First-principles data

monoclinic ZrO2 (P21/c), Al on Zr's site next to C on O's site, charge +3, at a 3-fold site of O, C1 symmetry, local vibrational mode: the highest of 3, mainly a stretch of O-C; RPBE at r2SCAN's lattice (remark: its lab check passed, but had no case like this); harmonic wavenumber: 1447 cm-1
loss of one H atom from adsorbed CH₃NH₂ to the surface, forming CH₃NH* and H*, on Si-terminated NbSi₂(101̄2); rev-vdW-DF2 (remark: not checked against measurements; the surface itself rearranges); reaction energy (each species adsorbed separately): -0.87 eV
Si0.5Ge0.5(100)-(2×1), with one H on each dimer atom, then modified (added HCl: 4.9 per nm²), recoil ejection of SiCl3 from the surface, kick along the outward normal to the group SiCl3 as a whole, which has 1 Si-Ge bond to the surface and whose Si lies 1.18 Å below the highest atom, 1.22 nm² cell at 0 K; r2SCAN molecular dynamics (remark: not checked against measurements); outward kinetic energy left to the SiCl3 once it has escaped (estimated after a recoil of 3.918 eV): 0.02 eV; outward kinetic energy left to the SiCl3 once it has escaped (estimated after a recoil of 4.133 eV): 0.27 eV
GaN (P63mc) with Be on 2.78% of the Ga sites (1.2×10²¹ cm⁻³), periodic array of neutral dopants, at the undoped r2SCAN lattice, no spin-orbit coupling; DFT (r2SCAN) (remark: the same calculation in HSE06 missed its lab check); rise of the absorption edge: 0.286 eV; optical effective mass of the holes: 1.48 m_e; unscreened plasma energy: 1.07 eV
Rh at an W site in a-Ru₄₆W₂₈N₂₆, averaged over sites; DFT (r2SCAN) (remark: not checked against measurements; a learned potential made the glass; only 2 sites gave a value; sites were chosen for an easy hop of the host's atom); barrier to hop into a neighbouring W vacancy: 0.96 eV
2×1-reconstructed Si(100) with both atoms of each dimer terminated by one H apiece, reaction Si-H* + Hf(NMe2)4 → Si-Hf(NMe2)3* + HNMe2 (Hf(NMe2)4 = tetrakis(dimethylamido)hafnium) at a full inhibitor layer of butylphosphonic acid (bound by BuPO3H2 + H* → PC4H10O3* + H2; 5.1 per nm²), less one molecule per cell,, A = 1.18 nm², P = 10 Pa; transition-state theory on HSE06-D3(BJ)//r2SCAN+rVV10 (remark: not checked against measurements; a structure isn't fully relaxed; a surface atom is drawn up, over an unknown barrier; from a constrained structure, not a true saddle; its electronic state is in doubt; other bonds change too; with estimated vibrations); log10 of the rate constant of the reaction from the adsorbed state in s⁻¹ (250 °C): -63.4
isolated neutral Cu–Y atom pair, lowest electronic state found, unrestricted calculation; scalar-relativistic r2SCAN; expectation value of S² (2 Å apart): 2.01; expectation value of S² (2.2 Å apart): 0.71
gas-phase electron-impact reaction e + Si(CF₃)₂ → Si(CF₃)⁺ + CF₃ + 2e with rearrangement of the cation; r2SCAN-D4//ωB97X-D3(BJ) (remark: not checked against measurements); thermochemical threshold energy at 0 K: 9.49 eV
gaseous SbI2, name: antimony diiodide; CCSD(T)//ωB97X-D3(BJ) (remark: not checked against measurements; probably a little low, as the bonds to iodine come out too short); vertical electron affinity: 1.90 eV
CuMg₂ (#70), a < b < c; r2SCAN + spin-orbit coupling (remark: not checked against measurements); product ρλ of resistivity and mean free path (constant mean free path, along a): 12.1 ×10⁻¹⁶ Ω m²; product ρλ of resistivity and mean free path (constant mean free path, along b): 13.9 ×10⁻¹⁶ Ω m²; product ρλ of resistivity and mean free path (constant mean free path, along c): 17.1 ×10⁻¹⁶ Ω m²; product ρλ of resistivity and mean free path (constant mean free path, averaged over directions): 14.1 ×10⁻¹⁶ Ω m²
GaInO₄Zn (#10), Pt_Ga defect, Ga and Zn ordered in rows, charge +2, spin 1/2, about C1 symmetry, nucleus: Pt with 5 O at 1.85 to 2.03 Å, part of the defect and with the most spin; hybrid DFT (HSE06); net spin on the atom (in its Voronoi cell): 0.452 electrons; net s spin on the atom (in its PAW sphere): -0.001 electrons; net p spin on the atom (in its PAW sphere): 0.009 electrons; net d spin on the atom (in its PAW sphere): 0.424 electrons
freestanding (110)-oriented monoclinic HfO₂ (P21/c) thin film with a thickness of 8 cation layers, -1.5% in-plane biaxial strain, unpassivated; r2SCAN+rVV10 (remark: not checked against measurements); mean bond length in cation layer 1 (counted from the surface, mean of both faces): 2.053 Å; mean bond length in cation layer 2 (counted from the surface, mean of both faces): 2.112 Å; mean bond length in cation layer 3 (counted from the surface, mean of both faces): 2.109 Å; mean bond length in cation layer 4 (counted from the surface, mean of both faces): 2.114 Å
OSiO(ads) → SiO(ads) + O(ads) on the Mo(110) surface; rev-vdW-DF2 (remark: this method missed its lab check); activation barrier from the adsorbed reactant: 0.18 eV
a-InGaZnO (In:Ga:Zn = 2:1:1), O atom (neighbours Ga at 1.89 Å (which has 4 O), In at 2.07 Å (4 O), In at 2.30 Å (6 O); 2.07 Å from the defect) at an O vacancy (charge +2; the missing O was bonded to 4 In; nearest metals In at 2.1 Å, In at 2.2 Å, In at 2.6 Å, In at 2.9 Å and In at 3.5 Å), smeared by 1 eV, energy axis anchored to the peak position measured for ZnO; r2SCAN with half a core hole (remark: not checked against measurements; a learned potential made the glass); peak cross-section of the O K-edge absorption (1st of 3 peaks): 1.21 Mb; peak cross-section of the O K-edge absorption (2nd of 3 peaks): 0.79 Mb; peak cross-section of the O K-edge absorption (3rd of 3 peaks): 0.91 Mb
oxygen vacancy in amorphous indium–gallium–zinc oxide (In:Ga:Zn atomic ratio 1:4:1), sample #7, 174 atoms; hybrid DFT (HSE06) (remark: a learned potential made the glass; not checked against measurements); long-range migration barrier from the deepest site (charge +2): 1.65 eV
amorphous Al₂O₃ with 7.2 OH/nm², reaction [C2H3O2]* + AlMe3 → Me* + [C2H3O2]AlMe2* (AlMe3 = trimethylaluminium) at a full inhibitor layer of acetic acid (bound by AcOH + OH* → C2H3O2* + H2O; 5.4 per nm²), surface cell area 1.11 nm²; ωB97M-V//r2SCAN+rVV10 (remark: not checked against measurements; from a constrained structure, not a true saddle; one patch of a glass that a learned potential made; the reference layer relaxed to a lower form; the slab has a lower form); transition-state energy (relative to the separated reactants): 0.65 eV; activation barrier (from the adsorbed state): 2.00 eV